First-principles data

GGA-PBEsol run on BAl3N4 (P-43m, No. 215), at 4 GPa finished: cell parameter a = 4.172 angstrom, D_calc = 3.378 g/cc, nearest-neighbor distance averaged over all atoms = 1.725 angstrom, mean bond length between the B site and its 4 nearest neighbours = 1.639 angstrom